Computed values

## wurtzite GaN (P63mc), Sc on Ga's site next to a vacancy of N, charge -1, spin 1, about Cs symmetry, nucleus: Ga with 4 N at 1.92 to 1.95 Å, 5.42 Å from the atom with the most spin, mean of 2 alike
r2SCAN on HSE06 geometries results
remark: the ground state is unsure; the isotropic part lacks core polarization; in a test radical the isotropic part was over 25% off the all-electron value
Fermi contact term for ⁶⁹Ga: 41.4 MHz
anisotropic part (A∥ − a_iso)/2 of the ⁶⁹Ga hyperfine interaction: 2.10 MHz